{"compound": "Ta", "space_group": "Im-3m", "system": "Os diffusion via vacancies, on the Ta sublattice, in a pair with one Ta vacancy", "method": "r2SCAN meta-GGA", "Bader charge of Os (in the lowest state) [e]": -1.98, "magnetic moment of Os (in the lowest state) [μB]": 0, "relaxation volume (in the lowest state) [Å³]": -12.9, "shortest Os-Ta distance (in the lowest state) [Å]": 2.78}
{"compound": "MoC", "space_group": "P-6m2", "system": "Osᵢ diffusion", "method": "r2SCAN meta-GGA", "Bader charge of Os (in the lowest state) [e]": 0.42, "magnetic moment of Os (in the lowest state) [μB]": 0, "relaxation volume (in the lowest state) [Å³]": 18.3, "shortest Os-C distance (in the lowest state) [Å]": 2.02, "shortest Os-Mo distance (in the lowest state) [Å]": 2.33}
{"compound": "NiSi₂", "space_group": "Fm-3m", "system": "Os-for-Si substitution", "method": "r2SCAN meta-GGA", "Bader charge of Os [e]": -0.83, "magnetic moment of Os [μB]": 0, "relaxation volume [Å³]": -2.2, "shortest Os-Si distance [Å]": 2.50, "shortest Os-Ni distance [Å]": 2.60}
{"compound": "TaN", "space_group": "P-62m", "system": "Os-for-Ta substitution, lowest-energy inequivalent site", "method": "r2SCAN meta-GGA", "Bader charge of Os [e]": 0.07, "magnetic moment of Os [μB]": 0, "relaxation volume [Å³]": -0.3, "shortest Os-N distance [Å]": 2.06, "shortest Os-Ta distance [Å]": 2.46}